Simulation summary

| crystal | symmetry | case | functional | remark | defect formation energy E^f for a mid-gap Fermi level [eV] |
|---|---|---|---|---|---|
| MgCd4Te5 | R3m | nitrogen replacing tellurium (NTe), at (0, 0, 0.35) on Wyckoff site 3a, growth optimized to form this defect | r²SCAN+rVV10 with HSE06 band edges | - | 1.88 |
| Cd3BeTe4 | I-42m | Li on Cd's site, site 2a at 0 0 0, in the growth that favours it most | r²SCAN+rVV10 with HSE06 band edges | - | -0.11 |
| K2LiGaF6 | Fm-3m | Li vacancy, in the growth that favours it most | r²SCAN with HSE06 band edges | further charges may be stable | -0.99 |
| Cd3Se2S | Cc | dysprosium replacing cadmium (DyCd), at (0, 0.08, 0) on Wyckoff site 4a, growth optimized to form this defect | r²SCAN+rVV10 with HSE06 band edges | - | 0.60 |
| Mg3Al2Si3O12 | Ia-3d | O vacancy, in the growth that favours it most | r²SCAN with HSE06 band edges | further charges may be stable | 1.07 |
| Na2Cu4S3 | C2/m | nitrogen replacing sulfur (NS), Wyckoff position 4i (0.35, 0, 0.46), at the chemical potential limit that most favours the defect | r²SCAN with HSE06 band edges | - | 3.04 |
| Mg2ZnTe3 | Cc | Zn on Te's site, site 4a at 0.38 0.08 0.14, in the growth that favours it most | r²SCAN+rVV10 with HSE06 band edges | - | 2.96 |
| Na4CdU3N8 | R-3m | interstitial N, in equilibrium with the phases into which the crystal would decompose | r²SCAN with HSE06 band edges | - | 1.50 |
| Sr3SiO | Pnma | Li on Sr's site, site 8d at 0.22 0.03 0.72, in the growth that favours it most | r²SCAN+rVV10 with HSE06 band edges | - | 0.67 |
| cubic Y2O3 | - | interstitial oxygen (O(i)), growth conditions giving the lowest defect formation energy | r²SCAN with HSE06 band edges | - | 0.27 |
| CdZn4Te4Se | Imm2 | cadmium-site vacancy (VCd), growth conditions giving the lowest defect formation energy | r²SCAN+rVV10 with HSE06 band edges | further charges may be stable | 0.68 |
| diamond cubic Si | Fd-3m | substitutional lead impurity (PbSi), growth conditions giving the lowest defect formation energy | r²SCAN with HSE06 band edges | - | 1.37 |
| Ag2SnTeSe2 | Cmc2_1 | fluorine replacing tellurium (FTe), growth conditions giving the lowest defect formation energy | r²SCAN+rVV10 with HSE06 band edges | - | 1.43 |
| Ag2InGaS4 | I-4 | tin replacing indium (SnIn), growth conditions giving the lowest defect formation energy | r²SCAN with HSE06 band edges | further charges may be stable | 0.29 |
| PKU-5 (Al4B6O15) | - | Al on B's site, site 9b at 0.2 0.14 0.66, in the growth that favours it most | r²SCAN with HSE06 band edges | further charges may be stable | 1.62 |
| PX-phase PbTiO3 | - | lead-on-titanium antisite defect (PbTi), growth conditions giving the lowest defect formation energy | r²SCAN with HSE06 band edges | further charges may be stable | 1.23 |